Calculations on an atomically thin sheet of BiSbTe₃ in C2/m, No. 12 (1 layer) with PBE+D3(BJ) yield an energy of cleavage of 0.45 J/m2.

Calculations on an atomically thin sheet of CdI2-type titanium(IV) telluride (5 layers) with r2SCAN+D3(BJ) yield an energy of cleavage of 0.46 J/m2.

Calculations on an atomically thin sheet of 2H-tungsten(IV) telluride in P6₃/mmc, No. 194 (4 layers) with DFT-LDA yield an energy of cleavage of 0.36 J/m2.

With PBE+D3(BJ), we obtain for an atomically thin sheet of 1T-hafnium(IV) selenide (2 layers) an energy of cleavage of 0.46 J/m2.

Calculations on a sheet of Sb2STe2 in R3m (1 layer) with PBE+D3(BJ) yield an energy of cleavage of 0.48 J/m2.

Calculations on an atomically thin sheet of AuGaS₂ in R3m, No. 160 (4 layers) with PBE+D3(BJ) yield an energy of cleavage of 0.49 J/m2.

With PBE+D3(BJ), we obtain for a sheet of vulcanite (CuTe) in Pmmn (2 layers) an energy of cleavage of 0.58 J/m2.

With DFT-LDA, we obtain for an atomically thin sheet of SnCuO₂ in P4mm, No. 99 (1 layer) (remark: doubtful) an energy of cleavage of 0.44 J/m2.

Calculations on an atomically thin sheet of bismuth tellurium chloride in P6₃mc, No. 186 (1 layer) with PBE+D3(BJ) yield an energy of cleavage of 0.30 J/m2.

With PBE+D3(BJ), we obtain for a sheet of MoReSe4 in Cm (1 layer) an energy of cleavage of 0.59 J/m2.

With PBE+D3(BJ), we obtain for a sheet of CdZnCl4 in C2/m (1 layer) an energy of cleavage of 0.20 J/m2.

With PBE+D3(BJ), we obtain for an atomically thin sheet of In₃GaSe₄ in Cm, No. 8 (1 layer) an energy of cleavage of 0.30 J/m2.